According to transition-state theory on rev-vdW-DF2//r²SCAN+rVV10 (no better than guessing on published processes), the initial uptake of methoxo(methyl)bis(methylcyclopentadienyl)hafnium with no inhibitor on Si(100)-(2×1), with one NH2 and one H on each dimer, and every NH2 on the same side of the row versus amorphous SiO2 with 4.1 OH per nm² (precursor pressure of 10 Pa) (remark: this method missed its lab check on sticking probabilities; first steps on ideal surfaces, not a film's selectivity; one patch of a glass that a learned potential made; the reference surface relaxed to a lower form; the slab has a lower form; this approach missed its lab check on selectivity) has a log₁₀ uptake-rate ratio, nitrided Si to SiO₂, at 150 °C of -12.1, a log₁₀ uptake-rate ratio, nitrided Si to SiO₂, at 250 °C of -10.5 and a log₁₀ uptake-rate ratio, nitrided Si to SiO₂, at 350 °C of -8.9.